DFT results

Sr2Au3Al [Pmm2]; DFT-r2SCAN; bulk modulus B0: 55 GPa
Au3Ag [I4/mmm], Li substituting for Au (site 1 of 2), 1 in 24; DFT-PBEsol; substitutional energy: -1.1 eV
ZrTi2N4 [Cmcm]; PET-OMat-S (machine-learned potential); bulk modulus B0: 244 GPa
rhombohedral potassium niobate, niobium-site zinc (Zn(Nb)), 1 in 7; DFT (LDA); net spin magnetic moment per cell: 1.002 μB; largest local spin magnetic moment μ_spin: 0.064 μB
LaAuZn2In(100) surface [I-4m2, no. 119], 4.4 Å film; DFT-r2SCAN; mean nearest-neighbour distance: 2.745 angstrom; distance between the top and bottom atomic planes of the slab: 3.054 angstrom; shortest interatomic distance d_min: 2.569 angstrom
Ag2SiTe3 [P21/c, no. 14]; DFT-PBEsol; volume per atom: 28 Å3/atom
ordered Sc0.75In0.25N [Pmmn, no. 59]; r²SCAN+D3(BJ)-ATM+SOC; volume per atom: 12 Å3/atom
Ta4VN5 [P-6m2], neutral V vacancy, 40-atom cell; DFT-HSE06; electronic DOS in a window of about ±0.4 eV centered on the Fermi energy: 0.128 states/eV per atom; spin polarization near EF: 17.97 %; net spin magnetic moment per cell: 1.968 μB; largest local spin magnetic moment μ_spin: 0.770 μB
Hf2RhAu3 [P4mm, no. 99], neutral vacant rhodium site (Va(Rh)), 24-atom cell; DFT-r2SCAN; electronic DOS in a window of about ±0.4 eV centered on the Fermi energy: 0.383 states/eV per atom
Cu2CdSiS3Se(010) surface [Cm, no. 8], 7.7 Å film; DFT-PBEsol; E_vac − E_VBM: 5.7 eV
Pb3SSeTe [P21/m, no. 11]; DFT-PBEsol; volume per atom: 32 Å3/atom
Ni5AsTe2 [I4/mmm, no. 139]; r²SCAN+rVV10; electronic DOS in a window of about ±0.2 eV centered on the Fermi energy: 0.669 states/eV per atom